Computed values

Within DFT-PBEsol, Cd5OTe4 (I-4m2) (-2.4% uniaxial strain along [001]) is found to have an electron band mass of 0.05 mₑ. ordered ZnS₀.₆₂₅Se₀.₂₅Te₀.₁₂₅ (P3m1, no. 156) was studied in TASK, where its electron band mass equals 0.22 mₑ. C20H13Br2P (P-1) was studied in DFT (LDA), where its electron band mass equals 2.46 mₑ. Within rVV10, β-acetonitrile (C₂H₃N) is found to have an electron band mass of 1.19 mₑ. CHI3 (P63) (at 3 GPa) was studied in r2SCAN+D3(BJ), where its electron band mass equals 1.50 mₑ. Within HSE06+D3(BJ), C32H30O8S2 (P-1) (at 2 GPa) (remark: doubtful: the k-points may have missed a band edge, or a crossing of bands) is found to have an electron band mass of 3.80 mₑ. CCl₃F₃Si (C2/m, no. 12) (+1.6% [100] uniaxial strain) was studied in r2SCAN+D3(BJ)-ATM (remark: doubtful), where its electron band mass equals 2.15 mₑ. Within hybrid DFT (HSE06), the cesium scandium sulfide CsScS₂ (P6₃/mmc, no. 194) (0.5 GPa) is found to have an electron band mass of 0.51 mₑ. red lead (Pb₃O₄) (Pbam, no. 55) was studied in DFT (r2SCAN), where its electron band mass equals 0.55 mₑ. Within hybrid DFT (HSE06), NiSrSO₆ (P312, no. 149) ((0001) in-plane biaxial strain of +1%) is found to have an electron band mass of 2.67 mₑ. Within DFT (r2SCAN), CsClF6 (R-3m) (remark: doubtful) is found to have an electron band mass of 2.34 mₑ. Mg₂AsN₃ (Cmc2₁, no. 36) was studied in DFT (r2SCAN), where its electron band mass equals 0.29 mₑ. C4H9N7 (P21/m) (at 2 GPa) was studied in HSE06+D3(BJ), where its electron band mass equals 1.70 mₑ. the cesium potassium yttrium bromide Cs₂KYBr₆ (Fm3̄m, no. 225) ((001) in-plane biaxial strain of +3.6%) was studied in DFT-PBEsol, where its electron band mass equals 0.37 mₑ. BiSb₅S₂Te₇ (Cm, no. 8) was studied in DFT (LDA) (remark: doubtful: the gap is so narrow that the bands may be inverted), where its electron band mass equals 0.26 mₑ. NaHSe (P4mm) was studied in HSE06+D3(BJ), where its electron band mass equals 0.37 mₑ. LiNCO (R3m, no. 160) was studied in OFR2, where its electron band mass equals 0.67 mₑ. InAg₃P₂O₈ (C2/m, no. 12) ((001) biaxial strain, ε∥ = +3%, ε⊥ = 0) was studied in hybrid DFT (HSE06), where its electron band mass equals 0.43 mₑ. Within r2SCAN+rVV10, C₂H₉N₁₁O₈ (C2/c, no. 15) (remark: doubtful) is found to have an electron band mass of 5.57 mₑ. Within GLLB-SC, delta-gallium selenide (shear strain of +3% between the [11̄00] and [112̄0] directions) (remark: doubtful) is found to have an electron band mass of 0.14 mₑ. In experiments on unstrained GaSe (phase not stated), the electron mass is 0.5 m_e (in the basal plane). Within SCAN, ordered Cd₀.₅Zn₀.₅Se (P3m1, no. 156) is found to have an electron band mass of 0.10 mₑ. CdBeTiSe4 (I-4) was studied in DFT-PBEsol, where its electron band mass equals 0.64 mₑ. Within DFT-PBEsol, beta-MgMoO4 (C2/m) is found to have an electron band mass of 3.22 mₑ. Within DFT (r2SCAN), the strontium tantalum oxide SrTa₄O₁₁ (P6₃22, no. 182) (+1% [11̄00] uniaxial strain) is found to have an electron band mass of 1.94 mₑ. Within hybrid DFT (HSE06), Mg₄CsSbAs₂ (P4/mmm, no. 123) ((100) biaxial strain, ε∥ = +2%, ε⊥ = 0) is found to have an electron band mass of 0.21 mₑ. Within DFT-PBEsol, ordered ZnAs₀.₇₅P₁.₂₅ (P1, no. 1) is found to have an electron band mass of 0.52 mₑ. Within hybrid DFT (HSE06), Hg₂MgSTe₂ (Cm, no. 8) is found to have an electron band mass of 0.09 mₑ. Within DFT-PBEsol, brannerite-type zinc metavanadate (+2% [001] uniaxial strain) (remark: doubtful) is found to have an electron band mass of 2.01 mₑ. BaGe₃Te₄ (Pm, no. 6) ((100) in-plane biaxial strain of -0.75%) was studied in DFT (LDA), where its electron band mass equals 0.27 mₑ. Within GLLB-SC, the cesium thallium aluminum chloride Cs₂TlAlCl₆ (Fm3̄m, no. 225) ((111) in-plane biaxial strain of -0.75%) (remark: doubtful) is found to have an electron band mass of 0.49 mₑ. mercuric chloride (HgCl₂) (Cmc2₁, no. 36) (lattice fixed to that of HgBr₂) was studied in DFT (LDA), where its electron band mass equals 0.62 mₑ. Within PBEsol+D3, the magnesium zinc sulfide MgZn₅S₆ (C222, no. 21) (lattice fixed to that of MgCd₅S₆) is found to have an electron band mass of 0.14 mₑ.